{"formula": "WVN2", "sg": "#25", "xc": "SevenNet-l3i5 (machine-learned potential)", "shear modulus (Hill average) [GPa]": 97.35, "Young's modulus (Hill average) [GPa]": 268.3}
{"formula": "Co10NiCu", "sg": "P3m1", "xc": "EAM (force field)", "shear modulus (Hill average) [GPa]": 66.58, "Young's modulus (Hill average) [GPa]": 177.6, "elastic constant C11 [GPa]": 264.5, "elastic constant C12 [GPa]": 151.1, "elastic constant C13 [GPa]": 110.2, "elastic constant C33 [GPa]": 332.5}
{"formula": "Zr2PbBaO6", "sg": "#25", "xc": "MACE-MPA-0 (machine-learned potential)", "shear modulus (Hill average) [GPa]": 64.74, "Young's modulus (Hill average) [GPa]": 167.8}
{"formula": "Eu2SeTe", "sg": "P4/mmm", "xc": "PET-OMat-S (machine-learned potential)", "shear modulus (Hill average) [GPa]": 25.89, "Young's modulus (Hill average) [GPa]": 63.10, "elastic constant C11 [GPa]": 70.26, "elastic constant C12 [GPa]": 34.18, "elastic constant C13 [GPa]": 7.61, "elastic constant C33 [GPa]": 97.30}
{"formula": "Ru2PS2Br", "sg": "P21", "xc": "PET-MAD-S 1.6 (machine-learned potential)", "shear modulus (Hill average) [GPa]": 101.0, "Young's modulus (Hill average) [GPa]": 246.3}
{"formula": "Zr3Hf2S10", "sg": "#12", "xc": "SevenNet-l3i5 (machine-learned potential)", "shear modulus (Hill average) [GPa]": 37.90, "Young's modulus (Hill average) [GPa]": 101.4, "Poisson's ratio (Hill average)": 0.337, "longitudinal speed of sound in a polycrystal [km/s]": 5.376, "transverse speed of sound in a polycrystal [km/s]": 2.663, "elastic Debye temperature [K]": 329.5}
{"formula": "Mg2CdZnTe4", "sg": "P3m1", "xc": "PET-OMAD-S+D3(BJ) (machine-learned potential)", "shear modulus (Hill average) [GPa]": 12.80, "Young's modulus (Hill average) [GPa]": 34.92, "elastic constant C11 [GPa]": 60.59, "elastic constant C12 [GPa]": 36.51, "elastic constant C13 [GPa]": 29.19, "elastic constant C33 [GPa]": 73.59}
{"formula": "TaRuBa2O6", "sg": "#123", "xc": "MACE-MPA-0 (machine-learned potential)", "shear modulus (Hill average) [GPa]": 71.40, "Young's modulus (Hill average) [GPa]": 185.8, "elastic constant C11 [GPa]": 269.4, "elastic constant C12 [GPa]": 107.8, "elastic constant C13 [GPa]": 116.0, "elastic constant C33 [GPa]": 198.7}
{"formula": "Ga2SbBr", "sg": "#8", "xc": "PBE+D3(BJ)", "shear modulus (Hill average) [GPa]": 10.72, "Young's modulus (Hill average) [GPa]": 26.32, "Poisson's ratio (Hill average)": 0.228}
{"formula": "Cd3MgTe4", "sg": "#156", "xc": "revPBE", "shear modulus (Hill average) [GPa]": 10.48, "Young's modulus (Hill average) [GPa]": 28.06, "elastic constant C11 [GPa]": 45.85, "elastic constant C12 [GPa]": 24.94, "elastic constant C13 [GPa]": 17.66}
{"formula": "Mg2GeSnO6", "sg": "#146", "xc": "rigid-ion Morse (force field)", "shear modulus (Hill average) [GPa]": 78.97, "Young's modulus (Hill average) [GPa]": 204.3, "elastic constant C11 [GPa]": 328.5, "elastic constant C12 [GPa]": 130.3, "elastic constant C13 [GPa]": 85.15, "elastic constant C33 [GPa]": 251.3}
{"formula": "Co6MoW", "sg": "#187", "xc": "MACE-MPA-0 (machine-learned potential)", "shear modulus (Hill average) [GPa]": 135.3, "Young's modulus (Hill average) [GPa]": 346.0, "elastic constant C11 [GPa]": 459.0, "elastic constant C12 [GPa]": 153.7, "elastic constant C13 [GPa]": 155.8, "elastic constant C33 [GPa]": 497.1}
{"formula": "Pd5Pt3", "sg": "#35", "xc": "EAM (force field)", "shear modulus (Hill average) [GPa]": 63.12, "Young's modulus (Hill average) [GPa]": 175.0}
{"formula": "V2O5", "sg": "#2", "xc": "PBE+D3(BJ)", "shear modulus (Hill average) [GPa]": 26.35, "Young's modulus (Hill average) [GPa]": 68.79, "energy relative to the Pmmn structure [meV/atom]": 21.51}
{"formula": "CrHf2Ta3Sb2", "sg": "#6", "xc": "SevenNet-0 (machine-learned potential)", "shear modulus (Hill average) [GPa]": 48.12, "Young's modulus (Hill average) [GPa]": 130.9}
{"formula": "MgCdZn2O4", "sg": "P3m1", "case": "P3m1 order with 30% unlike pairs", "xc": "MACE-MPA-0 (machine-learned potential)", "shear modulus (Hill average) [GPa]": 31.65, "Young's modulus (Hill average) [GPa]": 86.44, "elastic constant C11 [GPa]": 149.6, "elastic constant C12 [GPa]": 84.43, "elastic constant C13 [GPa]": 80.32, "elastic constant C33 [GPa]": 178.3}